Calculated properties

## intermetallic MnCoIn2 (No. 225), pressure: 3 GPa
PBE results
remark: doubtful
N(E) within ~0.2 eV of EF: 0.514 states/eV per atom
spin polarisation in the vicinity of the Fermi level: -29.16 %

## barium iron lead oxide BaFe2PbO6 (No. 123)
AM05 results
N(E) within ~0.2 eV of EF: 0.232 states/eV per atom
spin polarisation in the vicinity of the Fermi level: -10.57 %
maximum local spin moment: 2.973 μB

## BaAl2 (Fd-3m)
PBEsol+D3(BJ) results
N(E) within ~0.2 eV of EF: 0.544 states/eV per atom
Hill-averaged shear modulus GH: 37.68 GPa
polycrystalline Young's modulus (Hill): 90.98 GPa
elastic constant C11: 101.2 GPa
elastic constant C12: 27.09 GPa
elastic constant C44: 38.11 GPa

## YHg (Fm-3m)
WC results
N(E) within ~0.2 eV of EF: 1.275 states/eV per atom
average band velocity magnitude at EF: 3.893 10⁵ m/s
E − E(CsCl-type): 270.2 meV per atom

## iron palladium (No. 194), strained +3.6% in shear between [1-100] and [0001]
PBEsol results
N(E) within ~0.2 eV of EF: 0.785 states/eV per atom
average band velocity magnitude at EF: 3.637 10⁵ m/s
spin polarisation in the vicinity of the Fermi level: -63.76 %
maximum local spin moment: 2.841 μB
strain energy per atom: 3.522 meV per atom
τ_shear: 2.379 GPa
measured: unstrained FePd (P4/mmm): ordered moment = 2.9 μB (for Fe, neutron diffraction)

## Cd2Sn2Se3Te (No. 123)
PBEsol results
N(E) within ~0.2 eV of EF: 0.192 states/eV per atom

## strontium titanium niobium oxide Sr2TiNbO6 (No. 123), under biaxial strain of -3% in the (001) plane
WC results
N(E) within ~0.2 eV of EF: 0.191 states/eV per atom

## intermetallic CaIn2 (No. 194), under biaxial strain of +1.5% in the (10-10) plane, other dimensions fixed
PBEsol results
N(E) within ~0.2 eV of EF: 0.176 states/eV per atom
strain energy per atom: 3.513 meV per atom
half-trace of the in-plane stress tensor (compression negative): 1.416 GPa

## intermetallic Ti5Nb (No. 47)
PBE results
N(E) within ~0.2 eV of EF: 1.735 states/eV per atom

## diplatinum silicide (No. 139)
PBE results
N(E) within ~0.2 eV of EF: 0.253 states/eV per atom
average band velocity magnitude at EF: 10.44 10⁵ m/s

## intermetallic InAg4Cd2Sn (No. 166)
r2SCAN+rVV10 results
N(E) within ~0.2 eV of EF: 0.285 states/eV per atom

## CdBeTiPb2 (P4/nmm)
r2SCAN+rVV10 results
remark: doubtful
N(E) within ~0.2 eV of EF: 0.414 states/eV per atom